Calculated properties

[PBEsol] NiTeO₂ [#1], neutral vacancy on the Ni sublattice (V_Ni) (site 4 of 4), 32-atom cell, from the pure elements: E_f = 0.22 eV
[HSE06] TaNbP₂ [#7], neutral vacancy on the P sublattice (V_P) (next to 1 Nb and 5 Ta), 32-atom cell, from the pure elements (remark: doubtful: it includes the strain energy of another functional's geometry): E_f = 4.87 eV
[AM05] Sn₂Si₄C₃Ge₃ [#6], neutral vacancy on the Si sublattice (V_Si) (site 3 of 4), 24-atom cell, from the pure elements (remark: doubtful: it includes the strain energy of another functional's geometry): E_f = 0.04 eV
[rMS-RPBEl] Hf₂Nb₂C₃ [#2], neutral Hf interstitial (Hfᵢ), 35-atom cell, from the pure elements (remark: doubtful: it includes the strain energy of another functional's geometry): E_f = 6.46 eV
[MS-B86bl] Sc₄FeRh₃ [#139], neutral Sc-on-Rh antisite (Sc_Rh) (site 2 of 2), 32-atom cell, from the pure elements (remark: doubtful: it includes the strain energy of another functional's geometry): E_f = 3.29 eV
[PBEsol] Ti₂Pd₂GaBi [#122], neutral Ti-on-Bi antisite (Ti_Bi), 24-atom cell, from the pure elements: E_f = 2.04 eV
[SCAN] MoWO₆ [#99], neutral F at an interstitial site (Fᵢ), 32-atom cell, from the pure elements (remark: doubtful: it includes the strain energy of another functional's geometry): E_f = 0.23 eV
[MACE-MPA-0 (machine-learned potential)] Rh₃Pt [#221], neutral vacancy on the Pt sublattice (V_Pt), 32-atom cell, Pt-rich: E_f = 1.95 eV
[HSE06] V₆RuPd [#200], neutral vacancy on the Pd sublattice (v_Pd), 32-atom cell, from the pure elements (remark: doubtful: it includes the strain energy of another functional's geometry): E_f = 4.88 eV
[HSE06] Nb₃Mo₅ [#229], neutral vacancy on the Nb sublattice (V_Nb), 32-atom cell, Nb-rich (remark: doubtful: it includes the strain energy of another functional's geometry): E_f = 5.37 eV
[HSE06] Ti₂RuRh [#225], neutral vacancy on the Ru sublattice (V_Ru), 32-atom cell, from the pure elements (remark: doubtful: it includes the strain energy of another functional's geometry): E_f = 2.07 eV
[PBEsol] Sc₄IrZn₃ [#123], neutral vacancy on the Ir sublattice (V_Ir), 32-atom cell, from the pure elements: E_f = 2.82 eV
[PBEsol] Ca₄ZnSn₂ [#166], neutral Sn-on-Zn antisite (Sn_Zn), 28-atom cell, from the pure elements: E_f = 0.00 eV
[r2SCAN+SOC] Au₃Ag₂In [#187], neutral In-on-Ag antisite (In_Ag), 24-atom cell, from the pure elements (remark: doubtful): E_f = -0.12 eV
[MACE-MPA-0 (machine-learned potential)] TiNbCN [P-6m2], neutral Nb vacancy (next to 4 C and 1 N), 36-atom cell, from the pure elements: E_f = 4.01 eV
[r2SCAN+D3(BJ)] TaWS₂Se₂ [#156], neutral S-on-Se antisite (S_Se) (next to 3 W), 24-atom cell, from the pure elements: E_f = -0.48 eV
[r2SCAN] Hf₃Zr₂C₄N [#166], neutral vacancy on the Hf sublattice (V_Hf) (site 1 of 2), 30-atom cell, from the pure elements (remark: doubtful: the cell's symmetry or starting geometry may have kept it from a lower structure): E_f = 9.11 eV
[SevenNet-l3i5 (machine-learned potential)] Ti₂Cr₂GaS₈ [#44], neutral vacancy on the Ti sublattice (V_Ti), 26-atom cell, from the pure elements: E_f = 4.96 eV
[r2SCAN] Y₃AgIn₅ [#157], neutral H at an interstitial site (Hᵢ), 27-atom cell, from the pure elements: E_f = -0.01 eV
[SevenNet-l3i5 (machine-learned potential)] RuCo₃Cu₂ [#38], neutral vacancy on the Cu sublattice (V_Cu) (next to 6 Co and 6 Cu), 36-atom cell, from the pure elements: E_f = 1.52 eV
[r2SCAN] Sr3Pd3Si [P-1], neutral Sr vacancy (next to 6 Pd and 2 Si), 28-atom cell, from the pure elements: E_f = 2.30 eV
[PBEsol] Ca₃Y₃AgS₈ [#166], neutral vacancy on the S sublattice (V_S) (6-fold site), 30-atom cell, from the pure elements: E_f = 4.77 eV
[SOGGA11] NiNbO₄ [#109], neutral vacancy on the O sublattice (V_O) (next to 1 Nb and 2 Ni), 36-atom cell, from the pure elements (remark: doubtful: it includes the strain energy of another functional's geometry): E_f = 0.66 eV
[HSE06] ScPd₁₄Zn [#123], neutral vacancy on the Pd sublattice (V_Pd) (site 5 of 5), 32-atom cell, from the pure elements (remark: doubtful: it includes the strain energy of another functional's geometry): E_f = 1.29 eV
[MACE-MPA-0 (machine-learned potential)] TiCo₂Cu [#123], neutral Co-on-Ti antisite (Co_Ti), 32-atom cell, from the pure elements: E_f = 1.97 eV
[LDA] Zr₄Co₇Ge₆ [#229], neutral vacancy on the Co sublattice (V_Co) (6-fold site), 34-atom cell, from the pure elements: E_f = 2.15 eV
[optB88-vdW] MgCd5HgTe7 [P1], neutral Hg-on-Cd antisite (site 2 of 5), 28-atom cell, from the pure elements (remark: doubtful: it includes the strain energy of another functional's geometry): E_f = 0.72 eV
[SevenNet-l3i5 (machine-learned potential)] MgZn₇O₈ [#5], neutral vacancy on the Zn sublattice (V_Zn) (site 3 of 4), 32-atom cell, from the pure elements: E_f = 5.25 eV
[WC] Co₃CuAl₄ [#123], neutral vacancy on the Co sublattice (V_Co) (site 2 of 2), 32-atom cell, from the pure elements (remark: doubtful: it includes the strain energy of another functional's geometry): E_f = 1.29 eV
[HSE06] Hf3NbV8 [Cm], neutral V vacancy (site 2 of 4), 36-atom cell, from the pure elements (remark: doubtful: it includes the strain energy of another functional's geometry): E_f = 1.35 eV
[r2SCAN+D3(BJ)-ATM+SOC] In6N5As [Cm], neutral As-on-N antisite (site 2 of 3), 36-atom cell, from the pure elements (remark: doubtful: it includes the strain energy of another functional's geometry): E_f = 0.90 eV
[HSE06] Sc₄AgCu₂Al [#166], neutral vacancy on the Sc sublattice (V_Sc) (8-fold site), 32-atom cell, from the pure elements (remark: doubtful: it includes the strain energy of another functional's geometry): E_f = 2.24 eV